DFT results

Ga2 Mg1 S4 (space group P-3m1) / HSE06+D3 / energy of formation: -1.1 eV per atom